Simulation summary

PBE+D3(BJ) gives MoW₃O₈ [P6̄m2] (remark: doubtful: the cell and its end members may not have kept one structure) an energy of mixing from WO2 and MoO2 in the P63/mmc structure of 0.256 meV/atom.